Simulation summary

We ran DFT (PBEsol) on WCo (11-20) (R-3m, no. 166) (4.0 Å film) and found that its magnetization M is 0.29 μ_B/atom.
We ran DFT (PBEsol) on TaRuCo (10-10) (P63/mmc, no. 194) (10.9 Å film) and found that its magnetization M is 0.08 μ_B/atom.
We ran DFT (PBEsol) on perovskite SmScO3 (100) (5.7 Å film) and found that its magnetization M is 1.00 μ_B/atom.
When a (001)-oriented slab of PdNi (about 9 Å thick ({311} on the underlying cubic axes), with Co for the outermost Pd) is calculated with DFT (PBEsol), the magnetization M is 0.88 μ_B/atom.
When the (010) surface of Cu2V2O7 (Fdd2) (5.1 Å film) is calculated with DFT (PBEsol) (remark: not the ground state; doubtful: the cell isn't fully relaxed), the magnetization M is 0.17 μ_B/atom.
When TlCdCrCl6 (P312, no. 149) is calculated with DFT (PBEsol), the magnetization M is 0.33 μ_B/atom.
When Fe3N2 (001) (Pnma, no. 62) (16.5 Å film) is calculated with HISS, the magnetization M is 1.86 μ_B/atom.
We ran r2SCAN meta-GGA on a (100)-oriented slab of TiCo4Ge6 (about 9 Å thick (on the ordered crystal's own axes)) and found that its magnetization M is 0.28 μ_B/atom.
We ran TM on FeIr2Rh (100) (I4/mmm, no. 139) (3.8 Å film) and found that its magnetization M is 0.93 μ_B/atom.
We ran vdW-DF2 on CrCo5 (010) (Cm, no. 8) (3.7 Å film) (remark: doubtful) and found that its magnetization M is 1.05 μ_B/atom.
When a (110)-oriented slab of Hf3MoRu2 (about 11 Å thick, with Fe for the outermost Ru) is calculated with DFT (PBEsol) (remark: doubtful), the magnetization M is 0.15 μ_B/atom.
We ran r2SCAN meta-GGA on Fe2Ir (001) (Cmcm, no. 63) (10.1 Å film) (remark: not the ground state) and found that its magnetization M is 2.05 μ_B/atom.
When TiVC (110) (I-42d, no. 122) (7.3 Å film) is calculated with WC, the magnetization M is 0.23 μ_B/atom.
We ran DFT (PBEsol) on Cr4GeC2As (11-20) (P-6m2, no. 187) (5.9 Å film) and found that its magnetization M is 0.58 μ_B/atom.
We ran HSEsol on Pd2Ni (100) (I4/mmm, no. 139) (6.8 Å film) and found that its magnetization M is 0.63 μ_B/atom.
We ran HSE06 hybrid DFT on MnCoNi2 (100) (I4/mmm, no. 139) (3.5 Å film) and found that its magnetization M is 1.99 μ_B/atom.